* 4H-SiC in P63mc, interstitial Ta, net spin 1 μB at charge +2 and 0 μB at charge +1: HSE06 transition level above valence band (+2/+1) 1.68 eV, transition level below conduction band (+2/+1) 1.46 eV
* wurtzite GaN in P63mc, Ru_Ga, M_tot = 1 μ_B at q = +2, M_tot = 0 μ_B at q = +1: HISS (remark: this method missed its lab check) transition level above valence band (+2/+1) 0.60 eV, transition level below conduction band (+2/+1) 3.46 eV
* interstitial N inside the layer in free-standing monolayer 2H-MoS2: rev-vdW-DF2 (remark: the same atoms are lower as another defect; such values missed their lab check) transition level above valence band (+1/0) 0.16 eV, transition level below conduction band (+1/0) 1.57 eV, transition level relative to the vacuum level (+1/0) -6.00 eV, transition level above valence band (0/-1) 1.29 eV, transition level below conduction band (0/-1) 0.44 eV, transition level relative to the vacuum level (0/-1) -4.87 eV
* zirconium oxide (ZrO2) in P42/nmc, Re_Zr: DD-RSH-CAM (remark: spin-orbit coupling matters here, and is left out; less sure for a partly filled d or f shell) transition level above valence band (+3/+2) 2.72 eV, transition level below conduction band (+3/+2) 3.95 eV, transition level above valence band (+2/+1) 3.21 eV, transition level below conduction band (+2/+1) 3.46 eV, transition level above valence band (+1/0) 4.45 eV, transition level below conduction band (+1/0) 2.22 eV
* β-Ga2O3, N_i, total spin moment of 1 μB in the +2 charge state and 2 μB in the +1 charge state, with a metastable structure in the +2 charge state: DD-r²SCAN transition level above valence band (+2/+1) 1.92 eV, transition level below conduction band (+2/+1) 3.62 eV
* Cu on Mo's site in free-standing monolayer 2H-MoSe2: r²SCAN+rVV10+SOC (remark: such values missed their lab check) transition level above valence band (-1/-2) 1.82 eV, transition level below conduction band (-1/-2) -0.35 eV, transition level relative to the vacuum level (-1/-2) -3.66 eV
* additional Cu atom in organosilicate glass (SiCOH) with a 25% fraction of CH2 bridging groups, mean over the most stable site of each cell: r²SCAN+rVV10 on r²SCAN geometries (remark: not checked against measurements; the glass is a bond-switching model) transition level above valence band (+1/-1) 3.13 eV
* anatase (TiO2), Si_O: r²SCAN with HSE06 band edges + a hydrogenic model with r²SCAN's band mass (remark: a charge may not be stable; the host's gap is unsure) transition level above valence band (+4/+3) 3.56 eV, transition level below conduction band (+4/+3) 0.07 eV
* InGaZnO4 in P2/m, interstitial O, with its cations ordered, net spin 0 μB at charge +2 and 1 μB at charge +1: r²SCAN (remark: one charge would lose its carrier to a band; this method missed its lab check) transition level above valence band (+2/+1) -0.59 eV, transition level below conduction band (+2/+1) 2.38 eV
* ScAl7N8 in Cm, Mo on Sc's site, an ordered alloy: HSE06 (remark: less sure for a partly filled d or f shell; a charge may not be stable; the host's gap may be too narrow) transition level above valence band (-1/-2) 5.16 eV, transition level below conduction band (-1/-2) 0.22 eV
* cristobalite-like GeSe2 in I-42d, W_Ge: G₀W₀@r²SCAN + r²SCAN+rVV10 relaxation energies (remark: spin-orbit coupling matters here, and is left out; less sure for a partly filled d or f shell; a charge may not be stable; not converged with the cell's size; not checked against measurements) transition level above valence band (+2/+1) 0.31 eV
* cubic diamond (C), Cd_C: r²SCAN with HSE06 band edges (remark: a charge may not be stable; the host's gap may be too narrow) transition level above valence band (+2/+1) 0.13 eV, transition level below conduction band (+2/+1) 5.17 eV
* α-quartz SiO2 in P3221, Pd_Si, M_tot = 1 μ_B at q = +1, M_tot = 2 μ_B at q = 0: HSE06 (remark: the spin is unsure; a lower state was found) transition level above valence band (+1/0) 0.89 eV, transition level below conduction band (+1/0) 6.93 eV
* isolated Se adatom on an unsupported 1T-HfSe2 monolayer: dielectric-dependent range-separated hybrid r²SCAN (remark: such values missed their lab check) transition level above valence band (0/-2) 1.75 eV, transition level below conduction band (0/-2) 0.30 eV, transition level relative to the vacuum level (0/-2) -4.74 eV
* an extra Y atom in amorphous Si4O5N2, mean over cells' lowest sites: r²SCAN (remark: not checked against measurements; a learned potential made the glass; an electronic state is unsure) transition level above valence band (+1/0) 2.48 eV
* Sn adatom defect in free-standing monolayer h-BN: r²SCAN+rVV10+SOC (remark: such values missed their lab check) transition level above valence band (+2/+1) -1.78 eV, transition level relative to the vacuum level (+2/+1) -7.82 eV, transition level above valence band (+1/0) 0.78 eV, transition level relative to the vacuum level (+1/0) -5.27 eV, transition level above valence band (0/-1) 4.30 eV, transition level relative to the vacuum level (0/-1) -1.74 eV
* ordered Ge0.25Si0.75 in P-4m2, Co_Si, ordered alloy, Wyckoff 1c, site NN: 4 Si, d_avg = 2.36 Å: DD-RSH-CAM (remark: less sure for a partly filled d or f shell; a charge may not be stable; this method missed its lab check) transition level above valence band (+1/0) 0.01 eV, transition level below conduction band (+1/0) 0.88 eV, transition level above valence band (-1/-2) 0.64 eV, transition level below conduction band (-1/-2) 0.26 eV
* sinoite (Si2ON2), Co_i: r²SCAN with HSE06 band edges (remark: a lower state may be missing; less sure for a partly filled d or f shell; an unsure finite-size correction; the host's gap may be too narrow) transition level above valence band (+2/+1) 1.76 eV, transition level below conduction band (+2/+1) 4.85 eV
* B-Ta2O5, Sn_Ta: DD-RSH-CAM (remark: this method missed its lab check) transition level above valence band (0/-1) 1.84 eV, transition level below conduction band (0/-1) 3.82 eV
* interstitial W atom inside a free-standing 2H-WSe2 monolayer at −2% biaxial strain: r²SCAN+rVV10 (remark: the same atoms are lower as another defect; such values missed their lab check) transition level above valence band (+2/+1) -0.24 eV, transition level below conduction band (+2/+1) 2.00 eV, transition level relative to the vacuum level (+2/+1) -5.50 eV, transition level above valence band (+1/0) 0.05 eV, transition level below conduction band (+1/0) 1.72 eV, transition level relative to the vacuum level (+1/0) -5.21 eV
* baddeleyite-type HfO2, Hg_Hf, M_tot = 0 μ_B at q = +2, M_tot = 1 μ_B at q = +1: r²SCAN (remark: this method missed its lab check) transition level above valence band (+2/+1) 0.35 eV, transition level below conduction band (+2/+1) 4.23 eV
* FeSi-type RuSi, Zn_i: HSE06 (remark: an unsure finite-size correction; a lower state may be missing; spin-orbit coupling matters here, and is left out; a less sure level; a charge may not be stable; this method missed its lab check) transition level above valence band (+2/+1) 0.38 eV, transition level below conduction band (+2/+1) 0.38 eV, transition level above valence band (+1/0) 0.45 eV, transition level below conduction band (+1/0) 0.30 eV
* Si on Sn's site in free-standing monolayer 1T-SnS2: HSE06 (remark: such values missed their lab check) transition level above valence band (+2/0) 0.43 eV, transition level below conduction band (+2/0) 2.09 eV, transition level relative to the vacuum level (+2/0) -7.01 eV
* wurtzite AlN in P63mc, Mn_Al, global-minimum configuration found for each charge state: HSE06 (remark: not checked against measurements) transition level above valence band (0/-1) 2.32 eV, pressure coefficient of the transition level's height above the valence band (0/-1) 22 meV/GPa, pressure coefficient of the transition level's depth below the conduction band (0/-1) 22 meV/GPa [experimental value: AlN (P63mc): defect level above the valence band = 2.6 eV (for Mn, deep acceptor, photoionization absorption bands)]
* B4 ZnO, nearest-neighbor V_O–V_O pair, M_tot = 0 μ_B at q = +2, M_tot = 1 μ_B at q = +1: HSE06 (remark: one charge is never the lowest (negative U)) transition level above valence band (+2/+1) 2.05 eV, transition level below conduction band (+2/+1) 0.50 eV
* alpha-Si3N4 in P31c, Bi on Si's site, on the 6c site with 4 N neighbours at a mean 1.74 Å: G₀W₀@r²SCAN + r²SCAN relaxation energies (remark: spin-orbit coupling matters here, and is left out; a charge may not be stable; an unsure finite-size correction; the carriers may be the host's own; the host's gap may be too narrow; not converged with the cell's size; not checked against measurements) transition level above valence band (-3/-4) 6.50 eV, transition level above valence band (-4/-5) 6.39 eV
* periclase (MgO), Sc_Mg, global-minimum configuration found for each charge state: r²SCAN (remark: not checked against measurements) transition level above valence band (+1/0) 5.55 eV, pressure coefficient of the transition level's height above the valence band (+1/0) 11 meV/GPa, pressure coefficient of the transition level's depth below the conduction band (+1/0) 50 meV/GPa
* an extra Mo atom in hydrogenated amorphous silicon carbide (SiC:H) with 42% H, mean over cells' lowest sites: r²SCAN (remark: not checked against measurements; the glass is a bond-switching model) transition level above valence band (+1/0) 0.79 eV
* bixbyite In2O3, Li_In, In site, CN = 6 (O), d_avg = 2.19 Å, M = 1 μB (q = -1), 0 μB (q = -2): r²SCAN (remark: one charge is never the lowest (negative U); this method missed its lab check) transition level above valence band (-1/-2) 0.77 eV, transition level below conduction band (-1/-2) 0.90 eV
* c-Si, Nb_i, global-minimum configuration found for each charge state: HSE06 transition level above valence band (0/-1) 0.94 eV, pressure coefficient of the transition level's height above the valence band (0/-1) -16 meV/GPa, pressure coefficient of the transition level's depth below the conduction band (0/-1) -1 meV/GPa [experimental value: Si (Fd-3m): defect level below the conduction band = 0.28 eV (single crystal, for Nb, acceptor, interstitial, DLTS)]
* substitutional defect Ga_Te in an unsupported 2H-MoTe2 sheet one monolayer thick: rev-vdW-DF2 (remark: such values missed their lab check) transition level above valence band (+1/0) -0.09 eV, transition level below conduction band (+1/0) 1.20 eV, transition level relative to the vacuum level (+1/0) -5.17 eV, transition level above valence band (0/-1) 0.52 eV, transition level below conduction band (0/-1) 0.59 eV, transition level relative to the vacuum level (0/-1) -4.56 eV
* free-standing SnO monolayer with an Sn adatom: dielectric-dependent range-separated hybrid r²SCAN (remark: the defect holds the carrier little better than the perfect sheet does; such values missed their lab check) transition level above valence band (+2/+1) 0.82 eV, transition level below conduction band (+2/+1) 4.80 eV, transition level relative to the vacuum level (+2/+1) -6.24 eV